Calculated properties

[r2SCAN+rVV10] clean c-TaN(100) with a distorted structure, Si atom (bonded to 3 Cl, and to Ta of the surface) of intact adsorbed Si2Cl6, θ = 0.65 nm⁻² (remark: the thin slab distorts; the surface is metastable, as it has a lower form; partly dissociated, with a bond stretched by over 18%): shortest Si–Cl bond length = 2.07 angstrom, longest Si–Cl bond length = 2.28 angstrom, adsorbate–substrate bond distance d(Si–Ta) = 2.82 angstrom, vertical position with respect to the top non-H surface atom prior to adsorption = 2.1 angstrom
[r2SCAN+rVV10] NH2/H-terminated AlN(10-10) (one NH2 on each top-layer Al, one H on each top-layer N), Si atom (bonded to 4 Cl, and to 2 N of the surface) of intact adsorbed SiCl4, θ = 1.08 nm⁻²: shortest Si–Cl bond length = 2.15 angstrom, longest Si–Cl bond length = 2.26 angstrom, minimum Si–N bond distance to the substrate = 1.96 angstrom, longest adsorbate–surface Si–N bond = 1.98 angstrom, vertical position with respect to the top non-H surface atom prior to adsorption = 1.4 angstrom